GGA-PBE predicts that Zr4Co2Cd5 [P2/m] has a lattice constant a of 7.545 Å, a lattice constant b of 3.292 Å, a lattice constant c of 9.046 Å and a β of the conventional cell of 93.90 °. PBE+U gives BaCuV$_2$F$_{11}$ [I4/m] a lattice constant a of 8.088 Å and a lattice constant c of 11.22 Å. GGA-PBEsol gives In$_5$P$_4$Sb [R3m] a lattice constant a of 4.241 Å, a lattice constant c of 52.21 Å, a density of 5.020 g/cm³, a mean distance to the nearest neighbour of 2.568 Å, a shortest distance from P to its first shell of neighbours of 2.530 Å and a longest distance from P to its first shell of neighbours of 2.578 Å. r²SCAN gives Zn$_2$Al$_5$ [C2/m] ((001)-plane biaxial strain: -1.5%) a lattice constant a of 9.179 Å, a lattice constant b of 2.801 Å, a lattice constant c of 8.409 Å, a density of 4.091 g/cm³, a mean distance to the nearest neighbour of 2.755 Å and a shortest distance from Al to its first shell of neighbours of 2.746 Å. GGA-PBEsol predicts that CoAsO$_3$ [R3c] has a lattice constant a of 5.243 Å, a lattice constant c of 13.06 Å, a density of 5.830 g/cm³, a mean distance to the nearest neighbour of 1.906 Å, a shortest distance from O to its first shell of neighbours of 1.896 Å and a longest distance from O to its first shell of neighbours of 1.948 Å. LDA gives GeTa$_2$C$_2$Sn [P3m1] ((0001)-plane biaxial strain: +1%) a lattice constant a of 3.392 Å, a lattice constant c of 9.977 Å, a density of 9.644 g/cm³, a mean distance to the nearest neighbour of 2.158 Å, a shortest distance from C to its first shell of neighbours of 2.028 Å and a longest distance from C to its first shell of neighbours of 2.127 Å. GGA-PBEsol predicts that Ni$_6$AuCu$_2$Sn$_3$ [P-3m1] ((0001)-plane biaxial strain: +2%) has a lattice constant a of 4.295 Å, a lattice constant c of 10.26 Å, a density of 10.45 g/cm³, a mean distance to the nearest neighbour of 2.523 Å, a shortest distance from Sn to its first shell of neighbours of 2.505 Å and a longest distance from Sn to its first shell of neighbours of 3.043 Å. Experimentally, SnBi2Te4 (trigonal, R-3m) has a density of 7.49 g/cm³ (calculated from lattice parameters). GGA-PBE gives SnBi$_2$Te$_4$ [F222] a lattice constant a of 8.951 Å, a lattice constant b of 8.962 Å, a lattice constant c of 12.60 Å, a density of 6.882 g/cm³ and a mean distance to the nearest neighbour of 3.154 Å.